Calculations on cubic TiNi₄Zn (F4̄3m) with DFT (r2SCAN) yield an interband contribution to ε_2 at 0.5 eV of 168, an interband contribution to ε_2 at 0.75 eV of 65, an interband contribution to ε_2 at 1 eV of 44, an interband contribution to ε_2 at 1.25 eV of 54, an interband contribution to ε_2 at 1.5 eV of 38 and an interband contribution to ε_2 at 2 eV of 21.
Calculations on trigonal Mg₂Al₂S₅ (P3̄m1) with r²SCAN+rVV10 yield a K_0 of 47 GPa.